{"formula": "single Ru adatom on Ru(0001) with 25% of the surface-layer atoms replaced by Cu", "xc": "PBEsol", "remark": "not checked against measurements; the added element's arrangement is assumed", "surface migration energy by the hopping mechanism, easiest direction [eV]": 1.305}
{"formula": "single W adatom on the Mo(100) surface", "xc": "RPBE", "remark": "the same calculation in r2SCAN+rVV10 missed its lab check on barriers", "surface migration energy by the hopping mechanism, easiest direction [eV]": 2.140, "energy barrier for the exchange mechanism with a surface atom [eV]": 1.540}
{"formula": "a single Cu adatom on W(110) with Ag in a quarter of its top layer", "xc": "r2SCAN+rVV10", "remark": "not checked against measurements; the added element's arrangement is assumed", "surface migration energy by the hopping mechanism, easiest direction [eV]": 0.681, "energy barrier for the exchange mechanism with a surface atom [eV]": 0.500}
{"formula": "single Cu adatom on Cu(111) with 25% of the surface-layer atoms replaced by In", "xc": "RPBE", "remark": "not checked against measurements; the added element's arrangement is assumed", "surface migration energy by the hopping mechanism, easiest direction [eV]": 0.398, "energy barrier for the exchange mechanism with a surface atom [eV]": 0.700}
{"formula": "single Cu adatom on the Ta(110) surface alloy with 25 at.% Ga in the outermost layer", "xc": "RPBE", "remark": "not checked against measurements; the added element's arrangement is assumed", "surface migration energy by the hopping mechanism, easiest direction [eV]": 0.417, "energy barrier for the exchange mechanism with a surface atom [eV]": 0.737}
{"formula": "isolated Mo atom on Cl–Si(111) with one Cl bonded to every outermost Si atom", "xc": "rev-vdW-DF2", "remark": "the same calculation in r2SCAN+rVV10 missed its lab check on barriers; it has partly or wholly broken a bond of the surface; assumes that the spin changes freely along the path", "surface migration energy by the hopping mechanism, easiest direction [eV]": 1.074}
{"formula": "a single Ru adatom on bare θ-TaN(0001), ending in Ta", "xc": "rev-vdW-DF2", "remark": "the same calculation in r2SCAN+rVV10 missed its lab check on barriers", "surface migration energy by the hopping mechanism, easiest direction [eV]": 0.423}
{"formula": "single Mo adatom on monolayer MoS2 under 3% of biaxial tension", "xc": "HSE06//r2SCAN+rVV10", "remark": "the same calculation in r2SCAN+rVV10 missed its lab check on barriers; assumes that the spin changes freely along the path", "surface migration energy by the hopping mechanism, easiest direction [eV]": 1.436}
{"formula": "isolated Ru adatom on one Rh layer pseudomorphic with Ir(111)", "xc": "PBEsol", "remark": "not checked against measurements; the added element's arrangement is assumed", "surface migration energy by the hopping mechanism, easiest direction [eV]": 0.249}
{"formula": "Ru adatom on pseudomorphic 2 ML Ir/Rh(111)", "xc": "RPBE", "remark": "not checked against measurements; functionals disagree on its spin; the added element's arrangement is assumed", "surface migration energy by the hopping mechanism, easiest direction [eV]": 0.260}
{"formula": "individual Pt adatom on the (111) face of platinum", "xc": "r2SCAN+rVV10", "remark": "this method missed its lab check on barriers; the program warned about an electronic state", "surface migration energy by the hopping mechanism, easiest direction [eV]": 0.375}
{"formula": "Al/graphene (single adatom)", "xc": "PBEsol", "remark": "the same calculation in r2SCAN+rVV10 missed its lab check on barriers", "surface migration energy by the hopping mechanism, easiest direction [eV]": 0.138}
{"formula": "single Cu adatom on the Ni(111) surface", "xc": "RPBE", "remark": "the same calculation in r2SCAN+rVV10 missed its lab check on barriers", "surface migration energy by the hopping mechanism, easiest direction [eV]": 0.065}
{"formula": "single Ag adatom on the Co(0001) surface", "xc": "r2SCAN+rVV10", "remark": "this method missed its lab check on barriers", "surface migration energy by the hopping mechanism, easiest direction [eV]": 0.040}
{"formula": "Mo/TiN(111) (Ti-terminated, clean), single adatom", "xc": "r2SCAN+rVV10", "remark": "this method missed its lab check on barriers; the program warned about an electronic state; the slab's magnetism may be an artefact", "surface migration energy by the hopping mechanism, easiest direction [eV]": 0.193}
{"formula": "adsorbed Co monomer on clean W2N(001) in the tetragonal β-Mo2N-type phase", "xc": "RPBE", "remark": "the same calculation in r2SCAN+rVV10 missed its lab check on barriers; the adatom is metastable, as it's lower once it enters or rearranges the surface; the surface is metastable, as it has a lower form", "surface migration energy by the hopping mechanism, easiest direction [eV]": 0.936}
{"formula": "single Al adatom on the Ti(0001) surface", "xc": "RPBE", "remark": "the same calculation in r2SCAN+rVV10 missed its lab check on barriers", "surface migration energy by the hopping mechanism, easiest direction [eV]": 0.089}
{"formula": "a single Rh adatom on bare α-Al2O3(0001)", "xc": "HSE06//r2SCAN+rVV10", "remark": "the same calculation in r2SCAN+rVV10 missed its lab check on barriers", "surface migration energy by the hopping mechanism, easiest direction [eV]": 0.318}